Relaxed structures from a DFT study of Pd on In's site in InP (F-43m)

They can include metastable forms and reference structures, such as a clean host or a free molecule. Learned potentials proposed many of the starting structures, and made any amorphous part.

A periodic cell (In127P128Pd, charge -1), relaxed in r2SCAN:
256
Lattice="-11.8135 11.8135 11.8135 11.8135 -11.8135 11.8135 11.8135 11.8135 -11.8135" pbc="T T T"
P 10.373 13.025 -10.373
In 11.848 9.014 -8.915
In 8.808 11.828 -8.809
P 7.379 7.396 -7.379
P 13.278 7.451 -7.416
P 10.316 10.35 -7.355
P 7.335 13.297 -7.335
In 5.909 5.908 -5.909
In 11.819 5.951 -5.934
In 8.856 8.865 -5.893
In 5.873 11.81 -5.873
In 8.852 14.763 -5.898
P 7.391 4.433 -4.435
P 13.283 4.453 -4.449
P 4.418 7.36 -4.418
P 10.336 7.388 -4.42
P 7.365 10.331 -4.412
P 4.403 13.3 -4.404
P 10.329 13.288 -4.415
P 7.378 16.246 -4.422
In 8.861 5.906 -2.952
In 14.765 5.907 -2.951
In 2.947 5.859 -2.947
In 5.892 8.844 -2.943
In 11.813 8.866 -2.946
In 2.935 11.812 -2.935
In 8.844 11.816 -2.944
In 5.886 14.787 -2.941
In 2.927 17.79 -2.928
P 4.396 4.361 -1.464
P 10.34 4.428 -1.478
P 16.234 4.424 -1.476
P 1.468 7.339 -1.468
P 7.364 7.359 -1.469
P 13.291 7.385 -1.472
P 4.413 10.324 -1.469
P 10.325 10.336 -1.47
P 1.467 13.304 -1.468
P 7.363 13.298 -1.471
P 4.41 16.282 -1.474
P 1.461 19.3 -1.462
In 5.918 0 0
In 11.813 0 0
In 17.707 -0.001 0
In 2.896 2.798 -0.037
In 20.73 2.797 0.036
In 8.867 2.947 0
In 14.759 2.947 0.001
In -0.001 5.829 0
In 5.879 5.862 -0.006
In 11.813 5.906 0
In 17.748 5.861 0.006
In 2.939 8.83 -0.001
In 8.843 8.85 -0.002
In -0.001 11.813 0
In 5.887 11.813 0
In 2.94 14.796 0.002
In 8.843 14.777 0.003
In -0.001 17.797 0.001
Pd -0.001 23.619 0.001
P 1.44 -1.216 1.444
P 7.397 -1.475 1.484
P 13.283 -1.478 1.488
P 19.169 -1.464 1.497
P 4.456 1.463 1.496
P 10.343 1.477 1.488
P 16.229 1.474 1.484
P 1.462 4.326 1.462
P 7.392 4.424 1.477
P 13.285 4.428 1.479
P 19.231 4.36 1.465
P -1.469 7.339 1.469
P 4.41 7.345 1.475
P 10.335 7.385 1.473
P 16.262 7.359 1.47
P 1.467 10.322 1.468
P 7.363 10.328 1.472
P -1.469 13.304 1.468
P 4.413 13.302 1.469
P 10.325 13.29 1.471
P 1.468 16.287 1.469
P -1.463 19.3 1.463
In -0.036 2.797 2.897
In 2.927 5.836 2.928
In -2.948 5.858 2.948
In -0.002 8.83 2.94
In 5.886 8.839 2.942
In 11.813 8.866 2.946
In -2.936 11.812 2.936
In 2.935 11.814 2.936
In 8.844 11.81 2.945
In 0.001 14.796 2.941
In 5.892 14.782 2.944
In -2.929 17.79 2.928
In 2.947 17.768 2.948
In 5.915 -2.951 2.961
In 11.815 -2.964 2.971
In 17.706 -2.949 2.957
In 3.005 -0.015 3.006
In 8.868 -0.004 2.969
In 14.757 0.003 2.969
In 5.919 2.948 2.957
In 17.711 2.95 2.961
In 11.811 2.963 2.971
In 8.861 5.907 2.952
In 14.765 5.906 2.952
P 7.391 -4.434 4.436
P 10.341 -1.485 4.45
P 16.225 -1.482 4.448
P 7.4 1.482 4.448
P 13.284 1.484 4.45
P -1.465 4.36 4.396
P 4.434 4.416 4.435
P 16.235 4.433 4.436
P 10.343 4.454 4.45
P 1.474 7.344 4.41
P -4.419 7.359 4.418
P 7.378 7.38 4.423
P 13.289 7.388 4.421
P -1.47 10.324 4.414
P 4.403 10.326 4.404
P 10.329 10.338 4.416
P -4.404 13.3 4.404
P 1.468 13.302 4.414
P 7.365 13.295 4.413
P -1.475 16.282 4.411
P 4.418 16.267 4.419
P 4.478 -1.484 4.479
P 1.496 1.462 4.458
In 5.909 -5.909 5.91
In 2.96 -2.951 5.916
In 8.872 -2.975 5.927
In 14.757 -2.969 5.922
In -0.001 -0.001 5.919
In 5.94 0.002 5.941
In 11.813 0 5.926
In 2.956 2.948 5.921
In 8.869 2.968 5.921
In 14.754 2.974 5.927
In -5.91 5.908 5.91
In -0.007 5.861 5.879
In 5.903 5.905 5.904
In 11.807 5.952 5.935
In -2.944 8.844 5.893
In 2.94 8.839 5.887
In 8.852 8.863 5.898
In -5.874 11.81 5.874
In -0.001 11.813 5.888
In 5.873 11.816 5.874
In -2.942 14.787 5.887
In 2.943 14.782 5.893
In 8.856 14.761 5.894
P 7.335 10.329 7.336
P -7.336 13.297 7.336
P 10.338 -4.469 7.404
P 4.435 -4.434 7.392
P 1.483 -1.475 7.398
P 7.409 -1.487 7.41
P 13.282 -1.49 7.4
P 4.447 1.482 7.401
P 10.344 1.489 7.4
P 1.476 4.424 7.393
P 7.395 4.453 7.395
P 13.287 4.468 7.404
P -7.38 7.397 7.38
P -1.47 7.359 7.364
P 4.421 7.38 7.378
P 10.348 7.452 7.418
P -4.413 10.331 7.366
P 1.471 10.328 7.364
P -1.472 13.298 7.364
P 4.412 13.295 7.366
P 10.317 13.276 7.357
P 7.379 16.23 7.38
In -0.003 8.849 8.843
In -8.81 11.83 8.81
In -2.945 11.816 8.845
In 2.944 11.81 8.845
In 8.808 11.798 8.808
In 0.001 14.777 8.844
In 8.885 -5.978 8.886
In 5.926 -2.975 8.873
In 11.814 -2.984 8.874
In 2.968 -0.004 8.869
In 8.878 0.001 8.879
In -0.001 2.947 8.868
In 5.92 2.968 8.87
In 11.811 2.983 8.874
In -2.953 5.906 8.862
In 2.951 5.907 8.862
In 8.865 5.954 8.866
In -5.894 8.865 8.857
In 5.897 8.862 8.853
In 11.778 9.015 8.917
In -5.899 14.764 8.853
In 5.893 14.761 8.857
P 7.403 -4.469 10.34
P 4.449 -1.485 10.342
P 10.345 -1.492 10.346
P 1.487 1.477 10.344
P 7.399 1.489 10.345
P -1.479 4.428 10.341
P 4.448 4.453 10.344
P 10.344 4.474 10.345
P -4.422 7.388 10.337
P 1.472 7.385 10.336
P 7.416 7.451 10.349
P -1.471 10.336 10.326
P 4.415 10.338 10.33
P -7.357 10.351 10.317
P -4.417 13.288 10.33
P 1.47 13.29 10.326
P 7.356 13.276 10.317
P 10.351 -7.488 10.351
P 10.37 10.597 10.373
P -10.375 13.027 10.375
In 2.97 -2.964 11.816
In 8.873 -2.984 11.815
In -0.001 -0.001 11.814
In 5.925 0 11.814
In 2.969 2.963 11.812
In 8.873 2.983 11.812
In -0.001 5.906 11.814
In -5.935 5.952 11.82
In 5.933 5.951 11.808
In -2.947 8.866 11.814
In 2.945 8.866 11.814
In -8.917 9.016 11.849
In 8.914 9.014 11.779
P 1.487 -1.478 13.284
P 7.399 -1.49 13.283
P 4.449 1.484 13.285
P 1.477 4.428 13.286
P -4.45 4.454 13.284
P 7.403 4.468 13.288
P -1.473 7.385 13.292
P 4.42 7.388 13.29
P -7.418 7.452 13.279
In 5.921 -2.969 14.758
In 2.968 0.003 14.759
In 0 2.946 14.76
In 5.926 2.974 14.755
In -2.952 5.907 14.766
In 2.951 5.906 14.766
P 4.447 -1.483 16.226
P 1.483 1.474 16.23
P -1.477 4.424 16.235
P 4.435 4.433 16.236
P 1.469 7.359 16.263
In 2.956 -2.948 17.707
In -0.001 0 17.709
In 2.96 2.95 17.712
In 0.005 5.862 17.748
P 1.496 -1.463 19.171
P 1.464 4.361 19.23
In 0.037 2.798 20.73

A periodic cell (In127P128Pd, charge -1, net moment 2 μB), relaxed in HSE06:
256
Lattice="-11.8044 11.8044 11.8044 11.8044 -11.8044 11.8044 11.8044 11.8044 -11.8044" pbc="T T T"
P 13.116 10.419 -10.419
In 11.807 8.882 -8.882
P 7.375 7.376 -7.376
P 13.271 7.388 -7.388
P 10.319 10.32 -7.374
P 7.382 13.272 -7.383
In 5.903 5.903 -5.903
In 11.807 5.909 -5.909
In 8.853 8.853 -5.901
In 5.905 11.807 -5.905
In 11.799 11.8 -5.915
P 7.385 4.43 -4.43
P 13.28 4.428 -4.428
P 4.429 7.384 -4.429
P 10.331 7.377 -4.425
P 7.376 10.331 -4.424
P 4.426 13.281 -4.426
In 5.904 2.958 -2.957
In 11.804 2.952 -2.952
In 2.957 5.902 -2.957
In 8.856 5.904 -2.95
In 14.759 5.901 -2.951
In 5.903 8.856 -2.95
In 11.808 8.855 -2.953
In 2.951 11.804 -2.951
In 8.854 11.808 -2.953
In 5.9 14.76 -2.951
In 17.719 2.942 -2.942
In 2.942 17.721 -2.941
P 7.374 1.476 -1.475
P 13.28 1.476 -1.476
P 19.191 1.469 -1.469
P 4.445 4.444 -1.482
P 10.328 4.425 -1.473
P 16.235 4.423 -1.476
P 1.475 7.372 -1.475
P 7.385 7.385 -1.475
P 13.281 7.376 -1.474
P 4.425 10.328 -1.472
P 10.332 10.332 -1.475
P 1.476 13.281 -1.475
P 7.376 13.281 -1.474
P 4.423 16.236 -1.475
P 1.469 19.194 -1.469
P 1.456 1.445 -1.445
In 2.939 2.936 -0.059
In 5.884 0.002 -0.002
In 11.801 0.002 -0.002
In 17.717 -0.005 0.005
In 20.725 2.878 0.02
In 8.848 2.95 0.001
In 14.757 2.951 0.002
In 0.002 5.882 -0.002
In 5.909 5.909 -0.001
In 11.804 5.903 0.002
In 2.95 8.847 0.001
In 8.858 8.858 0.002
In 0.001 11.801 -0.002
In 5.902 11.804 0.003
In 2.95 14.759 0.003
In -0.005 17.72 0.005
P 22.213 1.308 1.393
P 7.371 -1.473 1.473
P 13.279 -1.473 1.473
P 19.174 -1.485 1.486
P 4.406 1.479 1.462
P 10.328 1.478 1.479
P 16.233 1.476 1.475
P 1.478 4.402 1.462
P 7.375 4.426 1.48
P 13.28 4.428 1.479
P -1.473 7.37 1.473
P 4.425 7.374 1.481
P 10.329 7.378 1.48
P 16.241 7.365 1.474
P 1.478 10.327 1.479
P 7.378 10.329 1.48
P -1.473 13.28 1.472
P 4.427 13.281 1.479
P 1.475 16.235 1.475
P 7.365 16.242 1.474
P -1.486 19.178 1.484
In 5.886 -2.947 2.947
In 11.802 -2.948 2.948
In 2.88 -0.018 2.88
In 20.677 0.003 2.929
In -0.021 2.877 2.88
In 5.885 2.94 2.94
In 17.717 2.949 2.949
In -2.947 5.886 2.947
In 2.939 5.882 2.939
In -0.001 8.846 2.949
In -2.947 11.802 2.946
In 0.003 14.757 2.95
In 2.948 17.72 2.949
In 17.703 -2.952 2.952
In 8.847 -0.001 2.95
In 14.756 0.003 2.95
In 11.801 2.957 2.958
In 8.851 5.902 2.957
In 14.756 5.904 2.957
In 5.901 8.85 2.956
In 11.803 8.855 2.958
In 2.957 11.801 2.958
In 8.854 11.803 2.959
In 5.903 14.757 2.957
In -2.952 17.705 2.951
P 7.369 -4.423 4.423
P 13.278 -4.421 4.421
P 4.393 -1.463 4.393
P 10.325 -1.476 4.427
P 16.227 -1.474 4.428
P 1.469 1.469 4.414
P 7.372 1.477 4.423
P 13.278 1.477 4.429
P -1.464 4.392 4.393
P 4.424 4.424 4.425
P 10.331 4.438 4.44
P 16.234 4.425 4.425
P -4.423 7.369 4.423
P 1.477 7.37 4.422
P 7.381 7.382 4.435
P 13.281 7.382 4.434
P -1.476 10.325 4.426
P 4.436 10.331 4.439
P 10.331 10.332 4.435
P -4.419 13.279 4.419
P 1.477 13.279 4.428
P 7.381 13.282 4.434
P -1.473 16.229 4.427
P 4.424 16.236 4.424
In 5.904 -5.905 5.905
In 11.805 -5.899 5.899
In 8.848 -2.954 5.904
In 2.948 -2.948 5.889
In 14.754 -2.949 5.902
In 5.88 -0.004 5.881
In 11.802 -0.001 5.903
In -2.95 2.948 5.89
In 2.941 2.942 5.888
In 8.848 2.952 5.901
In 14.755 2.956 5.904
In -5.905 5.904 5.905
In -0.004 5.88 5.88
In 5.899 5.9 5.9
In 11.8 5.924 5.925
In -2.954 8.848 5.903
In 2.951 8.848 5.9
In 8.857 8.858 5.919
In -5.896 11.805 5.896
In -0.001 11.802 5.902
In 5.922 11.801 5.924
In -2.948 14.755 5.901
In 2.955 14.756 5.903
P 7.379 -7.38 7.381
P 13.286 -7.364 7.364
P 4.424 -4.424 7.373
P 10.324 -4.431 7.38
P 1.475 -1.475 7.374
P 7.365 -1.474 7.367
P 13.276 -1.476 7.38
P -1.476 1.475 7.374
P 4.423 1.475 7.373
P 10.326 1.476 7.378
P -4.425 4.424 7.373
P 1.475 4.422 7.373
P 7.379 4.431 7.38
P 13.28 4.432 7.382
P -7.38 7.38 7.381
P -1.473 7.364 7.367
P 4.43 7.379 7.38
P 10.341 7.411 7.412
P -4.429 10.324 7.378
P 1.476 10.326 7.377
P 7.409 10.341 7.411
P -7.36 13.287 7.36
P -1.476 13.277 7.379
P 4.43 13.28 7.381
In 8.846 -0.003 8.848
In 5.9 2.951 8.849
In 2.95 5.9 8.849
In -0.003 8.846 8.847
In 11.866 -8.874 8.874
In 8.866 -5.923 8.866
In 5.903 -2.957 8.852
In 11.803 -2.958 8.855
In 2.95 -0.002 8.85
In -0.003 2.95 8.85
In 11.802 2.954 8.855
In -2.956 5.903 8.852
In 8.855 5.914 8.856
In -5.92 8.865 8.865
In 5.913 8.855 8.856
In 11.784 8.925 8.928
In -2.957 11.803 8.854
In 2.953 11.802 8.854
In 8.92 11.784 8.926
In -8.865 11.864 8.868
P 10.342 -7.403 10.328
P 7.381 -4.434 10.327
P 4.427 -1.479 10.328
P 10.325 -1.477 10.327
P 1.476 1.475 10.328
P 7.375 1.474 10.327
P -1.479 4.427 10.328
P 4.426 4.426 10.328
P 10.329 4.43 10.329
P -4.433 7.381 10.327
P 1.474 7.375 10.327
P 7.382 7.383 10.336
P -7.398 10.342 10.326
P -1.477 10.325 10.326
P 4.428 10.329 10.329
P 10.408 10.411 10.497
Pd 11.841 -11.758 11.757
In 5.922 -5.924 11.808
In 2.957 -2.957 11.807
In 8.854 -2.958 11.805
In 0.001 0.002 11.807
In 5.902 -0.002 11.805
In -2.958 2.957 11.808
In 2.951 2.951 11.805
In 8.854 2.953 11.801
In -5.924 5.924 11.808
In -0.003 5.901 11.805
In 5.905 5.905 11.802
In -8.924 8.924 11.822
In -2.957 8.854 11.806
In 2.952 8.854 11.801
In 8.872 8.875 11.802
P 7.409 -7.411 13.268
P 1.478 -1.479 13.282
P 7.377 -1.48 13.28
P -1.479 1.478 13.282
P 4.425 1.472 13.281
P 1.472 4.424 13.281
P 7.376 4.424 13.278
P -7.411 7.411 13.267
P -1.479 7.377 13.281
P 4.423 7.376 13.278
In 5.901 -2.956 14.758
In 2.949 -0.001 14.762
In -0.001 2.949 14.762
In 5.903 2.95 14.753
In -2.956 5.901 14.759
In 2.949 5.903 14.753
P 4.425 -1.48 16.235
P 1.475 1.475 16.237
P -1.481 4.425 16.236
P 4.429 4.43 16.224
In 2.939 -2.939 17.727
In 0.002 0.002 17.727
In -2.939 2.939 17.727
In 2.957 2.957 17.707
P 1.478 -1.462 19.207
P -1.462 1.477 19.208

A periodic cell (In127P128Pd, charge -1), relaxed in HSE06:
256
Lattice="-11.8044 11.8044 11.8044 11.8044 -11.8044 11.8044 11.8044 11.8044 -11.8044" pbc="T T T"
P 10.356 13.014 -10.356
In 11.84 9.011 -8.909
In 8.798 11.81 -8.798
P 7.373 7.391 -7.373
P 13.267 7.448 -7.411
P 10.309 10.341 -7.347
P 7.331 13.286 -7.332
In 5.904 5.904 -5.904
In 11.81 5.948 -5.93
In 8.849 8.857 -5.887
In 5.869 11.802 -5.87
In 8.846 14.752 -5.894
P 7.384 4.43 -4.431
P 13.272 4.451 -4.446
P 4.414 7.355 -4.414
P 10.328 7.382 -4.416
P 7.36 10.324 -4.409
P 4.401 13.291 -4.401
P 10.321 13.279 -4.411
In 14.753 5.905 -2.95
In 2.944 5.854 -2.945
In 8.854 5.901 -2.949
In 5.887 8.839 -2.941
In 11.804 8.86 -2.943
In 2.933 11.804 -2.934
In 8.838 11.808 -2.942
In 5.882 14.777 -2.939
In 2.925 17.778 -2.925
P 4.392 4.358 -1.463
P 10.333 4.425 -1.477
P 16.22 4.424 -1.475
P 1.467 7.334 -1.467
P 7.358 7.355 -1.468
P 13.281 7.381 -1.471
P 4.409 10.317 -1.468
P 10.317 10.329 -1.469
P 1.467 13.295 -1.467
P 7.357 13.289 -1.47
P 4.406 16.27 -1.473
P 1.46 19.288 -1.46
In 5.915 0.001 0
In 11.804 0.001 0
In 17.692 0.001 0
In 2.894 2.795 -0.036
In 20.714 2.794 0.036
In 8.86 2.946 0
In 14.747 2.946 0
In -0.001 5.825 0
In 5.874 5.858 -0.006
In 11.804 5.903 0
In 17.734 5.858 0.006
In 2.937 8.824 -0.001
In 8.836 8.844 -0.002
In -0.001 11.805 0
In 5.882 11.805 0
In 2.937 14.786 0.002
In 8.836 14.767 0.002
In -0.001 17.786 0
Pd -0.001 23.603 0
P 7.392 -1.473 1.483
P 13.273 -1.475 1.487
P 19.151 -1.463 1.495
P 1.449 -1.209 1.451
P 4.457 1.466 1.494
P 10.335 1.477 1.487
P 16.215 1.475 1.482
P 1.46 4.323 1.461
P 7.387 4.424 1.475
P 13.275 4.425 1.477
P 19.216 4.358 1.463
P -1.468 7.334 1.468
P 4.406 7.34 1.473
P 10.327 7.381 1.471
P 16.25 7.355 1.469
P 1.466 10.315 1.467
P 7.357 10.322 1.471
P -1.468 13.295 1.467
P 4.409 13.293 1.468
P 10.317 13.282 1.469
P 1.467 16.276 1.468
P -1.461 19.288 1.461
In -0.036 2.795 2.894
In 2.925 5.832 2.925
In -2.945 5.854 2.945
In 14.754 5.901 2.949
In -0.002 8.824 2.938
In 5.882 8.833 2.939
In 11.804 8.86 2.944
In -2.934 11.804 2.934
In 2.933 11.806 2.934
In 8.837 11.802 2.942
In 0.001 14.786 2.938
In 5.887 14.772 2.942
In -2.926 17.778 2.926
In 2.944 17.756 2.945
In 11.806 -2.96 2.968
In 5.91 -2.946 2.958
In 17.691 -2.947 2.955
In 3.007 -0.003 3.008
In 8.862 -0.002 2.967
In 14.746 0.004 2.967
In 5.917 2.949 2.955
In 17.698 2.948 2.958
In 11.802 2.962 2.968
In 8.855 5.905 2.95
P 7.384 -4.428 4.432
P 10.333 -1.482 4.447
P 16.213 -1.48 4.444
P 7.395 1.482 4.444
P 13.274 1.484 4.447
P -1.463 4.358 4.392
P 4.431 4.415 4.431
P 16.224 4.43 4.431
P 10.335 4.451 4.446
P 1.473 7.34 4.407
P -4.415 7.355 4.414
P 7.372 7.376 4.42
P 13.279 7.383 4.417
P -1.469 10.317 4.41
P 4.401 10.32 4.401
P 10.321 10.332 4.412
P -4.402 13.291 4.402
P 1.467 13.293 4.41
P 7.36 13.287 4.409
P -1.474 16.27 4.407
P 4.414 16.256 4.415
P 4.473 -1.48 4.474
P 1.494 1.465 4.457
In 5.904 -5.902 5.904
In 8.865 -2.971 5.922
In 14.745 -2.966 5.917
In 2.957 -2.946 5.91
In -0.001 0.001 5.916
In 5.934 0.005 5.935
In 11.804 0.001 5.922
In 2.954 2.949 5.917
In 8.862 2.968 5.917
In 14.743 2.973 5.922
In -5.905 5.904 5.904
In -0.007 5.858 5.874
In 5.9 5.902 5.9
In 11.798 5.948 5.931
In -2.942 8.838 5.888
In 2.938 8.833 5.882
In 8.846 8.858 5.894
In -5.87 11.802 5.87
In -0.001 11.805 5.883
In 5.869 11.809 5.869
In -2.94 14.777 5.883
In 2.941 14.772 5.888
In 8.849 14.753 5.888
P 7.33 10.324 7.331
P -7.332 13.286 7.332
P 10.31 13.27 7.348
P 10.33 -4.464 7.398
P 4.431 -4.428 7.385
P 1.482 -1.473 7.393
P 7.402 -1.485 7.403
P 13.272 -1.487 7.395
P 4.443 1.482 7.396
P 10.336 1.489 7.395
P -4.432 4.43 7.385
P 1.475 4.424 7.388
P 7.389 4.452 7.39
P 13.277 4.466 7.398
P -7.374 7.391 7.373
P -1.469 7.355 7.358
P 4.419 7.376 7.373
P 10.341 7.448 7.412
P -4.41 10.324 7.361
P 1.47 10.322 7.358
P -1.471 13.289 7.358
P 4.408 13.287 7.361
P 7.373 16.219 7.373
In -0.003 8.844 8.836
In 5.894 8.858 8.847
In -8.799 11.811 8.799
In -2.943 11.808 8.838
In 2.941 11.802 8.838
In 8.796 11.801 8.797
In -5.895 14.752 8.847
In 0.001 14.766 8.837
In 8.878 -5.972 8.879
In 5.921 -2.971 8.865
In 11.805 -2.98 8.867
In 2.966 -0.002 8.862
In 8.87 0.002 8.871
In -0.001 2.946 8.861
In 5.916 2.968 8.863
In 11.802 2.982 8.867
In -2.95 5.901 8.854
In 2.95 5.905 8.855
In 8.859 5.952 8.86
In -5.888 8.857 8.85
In 11.768 9.011 8.91
In 5.887 14.753 8.85
P 10.343 -7.482 10.344
P 7.397 -4.464 10.331
P 4.446 -1.482 10.334
P 10.337 -1.489 10.337
P 1.486 1.477 10.336
P 7.394 1.489 10.337
P -1.478 4.426 10.333
P 4.445 4.451 10.336
P 10.336 4.472 10.337
P -4.417 7.383 10.329
P 1.47 7.381 10.328
P 7.411 7.448 10.342
P -7.348 10.341 10.31
P -1.47 10.329 10.318
P 4.411 10.332 10.322
P -4.412 13.279 10.322
P 1.468 13.281 10.318
P 7.347 13.27 10.31
P 10.353 10.595 10.355
P -10.357 13.015 10.357
In 2.967 -2.96 11.807
In 8.866 -2.98 11.806
In -0.001 0.001 11.805
In 5.921 0.001 11.805
In 2.967 2.962 11.802
In 8.866 2.982 11.803
In -5.931 5.948 11.811
In -0.001 5.903 11.805
In 5.929 5.948 11.799
In -2.944 8.86 11.804
In 2.943 8.86 11.805
In -8.91 9.011 11.841
In 8.909 9.011 11.769
P 1.486 -1.475 13.274
P 7.394 -1.487 13.272
P 4.446 1.484 13.275
P 1.476 4.425 13.276
P -4.446 4.452 13.273
P 7.397 4.466 13.278
P -7.412 7.448 13.267
P -1.472 7.381 13.282
P 4.416 7.382 13.28
In 5.916 -2.966 14.746
In 2.966 0.004 14.747
In -0.001 2.946 14.748
In 5.921 2.973 14.744
In -2.951 5.905 14.754
In 2.949 5.901 14.755
P 4.443 -1.48 16.214
P 1.482 1.475 16.216
P -1.476 4.424 16.221
P 4.431 4.43 16.224
P 1.468 7.355 16.25
In 2.954 -2.947 17.692
In -0.001 0.001 17.693
In 2.957 2.948 17.699
In 0.006 5.858 17.735
P 1.494 -1.463 19.152
P 1.462 4.358 19.216
In 0.036 2.795 20.715
